Simulation summary

[SevenNet-0 (machine-learned potential)] strontium scandium indium oxide (Sr2Sc3InO8) (Cm), +2.25% biaxial strain in (100), no Poisson relaxation: strain energy = 11.98 meV/atom, mean in-plane stress (negative in compression) = 6.197 GPa
[PET-MAD-S 1.6 (machine-learned potential)] HfTaNbC3 (P3m1), -1.2% biaxial strain in the (11-20) plane: strain energy = 5.181 meV/atom, mean in-plane stress (negative in compression) = -6.160 GPa
[DFT (PBEsol)] yttrium scandium indium nitride (Y2ScInN4) (Pmm2), ε = -3.6% along [001], all other strain components zero: strain energy = 20.32 meV/atom, uniaxial stress (+ tensile, − compressive) = -14.05 GPa
[DFT (PBEsol)] Al2BP3 (P3m1), uniaxial strain ∥ [0001]: +3%: strain energy = 9.952 meV/atom, uniaxial stress (+ tensile, − compressive) = 6.146 GPa
[PET-OMat-S (machine-learned potential)] scandium gallium aluminum nitride (Sc3GaAlN5) (R3m), uniaxial strain ∥ [0001]: -1.5%: strain energy = 2.476 meV/atom, uniaxial stress (+ tensile, − compressive) = -3.895 GPa
[DFT (PBEsol)] wurtzite ZnO (P63mc), -2.25% biaxial strain in the (10-10) plane: strain energy = 6.714 meV/atom, mean in-plane stress (negative in compression) = -3.996 GPa
[DFT (PBEsol)] CoPd3 (P4/mmm), +2% biaxial strain in the (001) plane (remark: doubtful): strain energy = 6.327 meV/atom
[r2SCAN meta-GGA] zirconium titanium oxide (Zr3TiO8) (P-43m), (001) in-plane biaxial strain of +1.6%: strain energy = 7.239 meV/atom, mean in-plane stress (negative in compression) = 6.484 GPa
[PET-OMat-S (machine-learned potential)] lonsdaleite silicon, (0001) in-plane biaxial strain of -0.75%: strain energy = 1.650 meV/atom, mean in-plane stress (negative in compression) = -1.732 GPa
[PET-OMAD-S (machine-learned potential)] Ta2CrIr (P4/mmm), -3.6% biaxial strain in the (001) plane: strain energy = 25.34 meV/atom, mean in-plane stress (negative in compression) = -6.152 GPa
[PET-MAD-S 1.6 (machine-learned potential)] epsilon-iron monosilicide (P213), +3% biaxial strain in (001), no Poisson relaxation: strain energy = 27.68 meV/atom, mean in-plane stress (negative in compression) = 12.63 GPa
[r²SCAN+D3(BJ)] In2SSe5 (P1), ε = +2% along [001], all other strain components zero: strain energy = 1.437 meV/atom, uniaxial stress (+ tensile, − compressive) = 0.788 GPa
[r2SCAN meta-GGA] thortveitite-type indium disilicate, uniaxial strain ∥ [010]: -2.4%: strain energy = 3.066 meV/atom, uniaxial stress (+ tensile, − compressive) = -3.377 GPa
[r2SCAN meta-GGA] Ca4F4SeTe (Cmmm), (001) in-plane biaxial strain of +2%: strain energy = 4.761 meV/atom, mean in-plane stress (negative in compression) = 2.000 GPa
[r2SCAN meta-GGA] indium gallium sulfide (InGaS2) (Pmn21), ε = -2.4% along [010], all other strain components zero: strain energy = 5.840 meV/atom, uniaxial stress (+ tensile, − compressive) = -3.534 GPa
[SevenNet-l3i5 (machine-learned potential)] potassium cadmium tin sulfide (K2CdSnS4) (C2), uniaxial strain ∥ [010]: -0.8%: strain energy = 0.054 meV/atom, uniaxial stress (+ tensile, − compressive) = -0.071 GPa